Calculated properties

Crystal	Space group	System	Functional	Remark	Result
B19 NbPt	-	-	TM	-	D(E) averaged from about 0.2 eV below to about 0.2 eV above EF 0.843 states/eV per atom; average band velocity magnitude at EF 4.103 10⁵ m/s
Sr5Te3SSe	Cm	-	DFT (PBEsol)	-	average nearest-neighbor distance around S (CN = 6) 3.082 Å; average nearest-neighbor distance around Te (CN = 6) 3.263 Å
InGa3AlN5	R3m	+1.6% biaxial strain in the (0001) plane, other dimensions held	PET-OMat-S (machine-learned potential)	without LO-TO splitting	top zone-centre optical mode 726 cm⁻¹
In7P5As2	R3m	-	HSE06 hybrid DFT	-	calculated minimum vertical band gap 0.884 eV
AgRhS2	R-3m	-	DFT-LDA	-	calculated minimum vertical band gap 0.889 eV
AgHgPSe4	Pc	-	DFT (PBEsol)	-	shear sound speed (polycrystalline) 1.600 km/s; Debye characteristic temperature from elastic data 184.3 K
Zr2VMo2	R-3m	in the unit cell of Ti2VMo2	HISS	without LO-TO splitting	top zone-centre optical mode 304 cm⁻¹
Mg2Cd3S4Se	R3m	(10-10) plane strained biaxially by -1.5%	DFT (PBEsol)	-	atomic volume 24.2 Å^3/atom
PdAl2	Fm-3m	-	DFT-LDA	-	atomic volume 16.6 Å^3/atom
Fe4Al3	I4/mmm	-	DFT (PBEsol)	-	atomic volume 12.1 Å^3/atom
platinum monoboride	I4/mmm	-	DFT (PBEsol)	-	c-axis resistivity scaling figure of merit (ρ0λ) 55.05 10⁻¹⁶ Ω m²
YNi2Ge	R-3m	-	r2SCAN-L	-	calculated energy gap 0.00 eV
Sr2AgAs	Fm-3m	-	DFT (PBEsol)	-	formation energy -0.71 eV per atom
BaCd2AuZn	I4mm	-	HISS	-	calculated energy gap 0.00 eV
Ca2CdZn3Te6	P3m1	-	PET-OMat-S (machine-learned potential)	without LO-TO splitting	top zone-centre optical mode 235 cm⁻¹
HfZr3N4	Pm-3m	-	DFT-LDA	doubtful: it includes the strain energy of another functional's geometry	formation energy -2.18 eV per atom